DFT results

Crystal & Space group & System & Functional & Result & experiment \\
\hline
hexagonal CaF$_2$ & P6$_3$/mmc & - & GLLB-SC & theoretical smallest direct gap 11.57 eV & CaF2 (fluorite, Fm-3m): smallest direct gap 11.7 eV (single crystal, Γ15-Γ1 interband transition, above exciton peak, reflection spectra) \\
cubic ZrOs$_2$Sn & Fm$\bar{3}$m & - & GGA-PBEsol & theoretical smallest direct gap 0.409 eV & - \\
TlPtPO6 & P312 & - & TPSS & theoretical smallest direct gap 0.942 eV & - \\
Al2Se3 & I41md & - & GGA-PBEsol & theoretical smallest direct gap 2.377 eV & Al2Se3 (wurtzite, P63mc): band gap 3.1 eV (298 K) \\
triclinic C$_3$F$_6$ & P$\bar{1}$ & at 1 GPa & r2SCAN+D4 & theoretical smallest direct gap 5.445 eV & - \\
monoclinic C$_6$H$_2$F$_4$O$_2$ & P2$_1$/c & - & DD-RSH-CAM & theoretical smallest direct gap 6.631 eV & - \\
triclinic C$_{18}$H$_{12}$N$_4$ & P$\bar{1}$ & at 1.5 GPa & HISS & theoretical smallest direct gap 2.424 eV & - \\
monoclinic LiNCO & Pm & - & HSE06 & theoretical smallest direct gap 5.724 eV; median energy of the optical transitions 8.338 eV & - \\
orthorhombic Al$_5$P$_2$Sb$_3$ & Imm2 & - & HSE06 & theoretical smallest direct gap 1.028 eV & - \\
C6Cl8O4 & P-1 & at 3 GPa & DD-r2SCANH & theoretical smallest direct gap 4.877 eV & - \\
triclinic Cu$_2$ZnCdGa$_2$S$_6$ & P1 & -1.2% biaxial strain in the (001) plane & BEEF-vdW & theoretical smallest direct gap 0.559 eV & - \\
tetragonal Sr$_2$CaBN$_3$ & P4/mmm & - & HSE06 & theoretical smallest direct gap 1.716 eV & - \\
Ga4TiO8 & C2/m & +1.5% shear strain between [001] and [010] & r²SCAN & theoretical smallest direct gap 2.991 eV & - \\
C2H6Cl5TaTe & Cmc21 & at 2 GPa & HSE06+D3(BJ) & theoretical smallest direct gap 2.589 eV; hole mass (harmonic mean over directions) 1.321 m_e & - \\
monoclinic ScAlN$_2$ & C2/m & - & r2SCAN0 & theoretical smallest direct gap 3.932 eV & - \\
CSe2 & P42/mnm & - & HSE06+D3 & theoretical smallest direct gap 3.281 eV & - \\
triclinic Cu$_2$ZnSiS$_2$Se$_2$ & P1 & - & GGA-PBEsol & theoretical smallest direct gap 1.091 eV & - \\
AgIrS2 & P-3m1 & on the lattice of NaIrS2 & evGW0@PBEsol & theoretical smallest direct gap 0.968 eV & - \\
orthorhombic In$_5$Sb$_3$S$_3$ & Pmm2 & - & HSE06 & theoretical smallest direct gap 0.350 eV; median energy of the optical transitions 4.047 eV & - \\
triclinic CF$_5$NS$_2$ & P$\bar{1}$ & at 3 GPa & rev-vdW-DF2 & theoretical smallest direct gap 2.820 eV & - \\
trigonal Cd$_3$Be$_5$S$_4$Se$_4$ & P3m1 & at 4 GPa & sX-LDA & theoretical smallest direct gap 1.274 eV & - \\
rhombohedral Sc$_6$WO$_{12}$ & R$\bar{3}$ & at 3 GPa & M11 & theoretical smallest direct gap 10.35 eV & - \\
monoclinic V$_2$SnO$_6$ & C2/c & - & HLE17 & theoretical smallest direct gap 0.413 eV & - \\
orthorhombic HRhS$_2$ & Pmn2$_1$ & - & GW (G₀W₀@r2SCAN) & theoretical smallest direct gap 1.252 eV; median energy of the optical transitions 3.388 eV & - \\